{"formula": "melt-quenched amorphous InGaZnO4 (quench rate 270 K/ps)", "case": "O atom (neighbours Zn at 2.06 Å (which has 5 O), In at 2.10 Å (6 O), Zn at 2.12 Å (5 O), In at 2.21 Å (6 O)), no defects, quench #6, broadening = 1 eV, energy calibrated to expt. ZnO peak", "xc": "r2SCAN with half a core hole", "remark": "such values missed their lab check; a learned potential made the glass", "O K-edge absorption onset at a cross section of 0.25 Mb [eV]": 530.96, "centroid energy of the O K-edge absorption spectrum between 528 and 548 eV [eV]": 538.75, "O K-edge XANES peak energy (peak 1 of 3) [eV]": 533.6, "O K-edge XAS peak position (peak 2 of 3) [eV]": 540.1, "energy of the 3rd of 3 peaks in the O K-edge XAS spectrum [eV]": 544.9}